DFT results

compound; symmetry; case; method; remark; principal ⁹¹Zr hyperfine value (smallest in size) [MHz]; principal ⁹¹Zr hyperfine value (middle in size) [MHz]; principal ⁹¹Zr hyperfine value (largest in size) [MHz]
HfZrO₄; Pc; aluminum-hydrogen pair (Al_Hf–Hᵢ), polar orthorhombic phase, Hf and Zr in alternate (001) planes, charge -1, spin 1/2, about C1 symmetry, nucleus: Zr with 7 O at 2.06 to 2.48 Å, with the most spin; DFT-HSE06; "hardly checked against measurements for such a metal; this charge is never the stable one; much of the isotropic part may be the PAW potential's error; the isotropic part is numerically unsure by about 3 MHz; the orbital term is left out, and may be large; the isotropic part lacks core polarization"; 39.0; 84.6; 98.5